Calculated properties

compound, symmetry, case, functional, remark, E_form [eV per atom], observed
SnGeSi14, P-4m2, -, DFT-LDA, -, 0.04, -
layered perovskite MoSr2O4, -, -, DFT (PBE), doubtful: it includes the strain energy of another functional's geometry, -2.50, -
TaNbVN3, P-6m2, P-6m2 order with 14% unlike pairs, DFT (PBE), doubtful: it includes the strain energy of another functional's geometry, -1.09, -
ScBSb2, P3m1, -, DFT (PBEsol), -, 0.18, -
SbO2, P42/mnm, -, MACE-MPA-0 (machine-learned potential), -, -1.40, Sb2O4 (phase not stated): formation enthalpy -213 kcal/mol (298 K)
HfSSe, P-3m1, -, PBE+D3(BJ), -, -1.51, -
Ga3InO6, R-3, -, MACE-MPA-0 (machine-learned potential), -, -1.89, -
ZnGePAs, R3m, -, DFT (PBE), -, -0.08, -
Ni2PdCoFe6, P4mm, -, WC, doubtful: it includes the strain energy of another functional's geometry, 0.03, -
Sr3PSb, Pmm2, -, PET-OMAD-S (machine-learned potential), -, -0.86, -
Li2MgSb, P4/mmm, -, PET-OMAD-S (machine-learned potential), -, -0.43, -
Co6MoTa, P-6m2, -, DFT-LDA, -, -0.27, -
Cu2GaTlS4, I-4, -, DFT (PBE), -, -0.39, -
Ca3SO6, P21/m, -, rev-vdW-DF2, -, -2.63, -
MoFePt2, Pmmm, -, MACE-MPA-0 (machine-learned potential), -, -0.24, -
NbRuO4, Cmmm, -, DFT (PBEsol), -, -1.89, -